Task: estimate the MACE-MPA-0 (machine-learned potential) result for W4Mo3 (No. 139).
Answer: volume 15.9 Å³/atom

Task: estimate the HSE06 result for a two-dimensional structure of SnSSe (No. 156) (4 layers).
Answer: calculated smallest direct gap 1.815 eV